Simulation summary

[LAK ΔSCF on r2SCAN geometries] amorphous In-Zn oxide (In:Zn = 1:5), O atom (neighbours Zn at 2.00 Å (which has 5 O), Zn at 2.01 Å (4 O), In at 2.03 Å (4 O), Zn at 2.08 Å (4 O)), defect-free, quenched sample 6 (remark: not checked against measurements; a learned potential made the glass): O 1s core-level shift (CLS) from the mean O binding energy in the pristine film = 0.09 eV